First-principles data

r2SCAN molecular dynamics gives the recoil ejection of H2O from the surface of fluorinated monoclinic HfO2(001), with 7.6 bridging F per nm², then modified (added HF: 5.7 per nm²) (center-of-mass impulse on H$_2$O along the outward normal, with its O atom 0.31 Å below the highest atom and 1 O-Hf bond to the substrate, cell area 1.06 nm², T = 0 K) (remark: not checked against measurements; may be off, as the trajectory didn't conserve energy well; the threshold for a recoil of one of its atoms alone could be quite different) a recoil energy threshold of 1.50 eV and a ratio of threshold recoil energy to frozen-atom removal energy of 0.85.
r2SCAN molecular dynamics predicts that the recoil ejection of F from the surface of H-terminated Si(110) (initially one H per surface Si) with 4.8 H atoms per nm² replaced by F (F knocked outward at 0° to the surface normal, starting 0.01 Å below the highest atom, 1 F-Si bond to the substrate, 1.25 nm² supercell at 0 K) (remark: this method missed its lab check on differences between elements' cohesive energies) has a recoil energy threshold of 7.01 eV and a ratio of threshold recoil energy to frozen-atom removal energy of 1.21.
r2SCAN molecular dynamics predicts that the recoil ejection of H from the surface of pristine Mo(110) after an uptake of 3.6 H atoms nm⁻² (H knocked outward at 0° to the surface normal, no atom higher, 3 H-Mo bonds to the substrate, 0.84 nm² supercell at 0 K) (remark: this method missed its lab check on differences between elements' cohesive energies) has a recoil energy threshold of 3.22 eV and a ratio of threshold recoil energy to frozen-atom removal energy of 1.01.